## B2 Y1 (space group P6/mmm, no. 191), in the LuB2 lattice
DFT (PBE) results
density of electronic states g(E) within roughly 0.2 eV on either side of the Fermi level: 0.313 states/eV per atom
average Fermi velocity: 5.966 10⁵ m/s

## In3 La1 (space group Pm-3m, no. 221), +4.5% strain applied along the [110] axis
DFT (PBEsol) results
density of electronic states g(E) within roughly 0.2 eV on either side of the Fermi level: 0.519 states/eV per atom
direction-averaged ωp: 5.591 eV
product of resistivity and electron mean free path, averaged over directions: 13.14 10⁻¹⁶ Ω m²
uniaxial normal stress (compression negative): 3.074 GPa